Compound & Case & Method & Remark & Result \\
\hline
solid C24H54O3Si3 (SMILES CC(C)(C)[Si]1(C(C)(C)C)O[Si](C(C)(C)C)(C(C)(C)C)O[Si](C(C)(C)C)(C(C)(C)C)O1) & molecular crystal, space group R-3c, 2 formula units per primitive cell & rev-vdW-DF2 & - & ρ$_{calc}$ 1.141 g/cm³; lattice constant a 9.965 Å; lattice constant c 48.226 Å \\
vacancy-compensated La-doped Hf$_{0.5}$Zr$_{0.5}$O$_{2}$ (monoclinic, P21/c) with 18.8% La on cation sites and 4.69% vacancies on O sites & stress-free, one quasi-random Hf13Zr13La6O61 cell & r²SCAN+rVV10 & - & crystal density 7.520 g/cm³; effective polar-mode frequency 303 cm-1 \\
vacancy-compensated Sc-doped ZrO$_{2}$ (monoclinic, P21/c) with 6.25% Sc on cation sites and 1.56% vacancies on O sites & clamped to the polar phase's (111) plane at +2% biaxial strain, in its own lowest orientation, one quasi-random Zr30Sc2O63 cell & r²SCAN+rVV10 & - & crystal density 5.858 g/cm³; effective polar-mode frequency 339 cm-1 \\
Ca and Zr co-doped wurtzite AlN (16.7% and 16.7% of cation sites, respectively) & (0001) film at -2% biaxial strain, one quasi-random Al32Ca8Zr8N48 cell & r²SCAN+rVV10 & - & crystal density 3.748 g/cm³; effective polar phonon frequency (⊥ c) 563 cm-1; effective polar phonon frequency along the c axis 492 cm-1 \\
oxygen-deficient m-Hf$_{0.5}$Zr$_{0.5}$O$_{2}$, S.G. P21/c, 4.69% of the oxygen sublattice vacant without charge compensation & stress-free, one quasi-random Hf16Zr16O61 cell & r²SCAN+rVV10 & - & crystal density 7.992 g/cm³; effective polar-mode frequency 354 cm-1 \\
wurtzite AlN with 8.33% Y on the cation sublattice & (0001) film at +3% biaxial strain, one quasi-random Al44Y4N48 cell & r²SCAN+rVV10 & - & crystal density 3.390 g/cm³; effective polar phonon frequency (⊥ c) 589 cm-1; effective polar phonon frequency along the c axis 533 cm-1 \\
wurtzite AlN with 33.3% Y on the cation sublattice & (0001) film at +2% biaxial strain, one quasi-random Al32Y16N48 cell & r²SCAN+rVV10 & - & crystal density 4.011 g/cm³; effective polar phonon frequency (⊥ c) 517 cm-1; effective polar phonon frequency along the c axis 419 cm-1 \\
tetragonal (P42/nmc) ZrO2 with uncompensated vacancies on 1.56% of the O sites & clamped to the polar phase's (001) plane at +2% biaxial strain, in its own lowest orientation, Zr32O63 cell & r²SCAN+rVV10 & the tetragonal cell is distorted, and is tetragonal only on average & crystal density 5.786 g/cm³; effective polar-mode frequency 356 cm-1 \\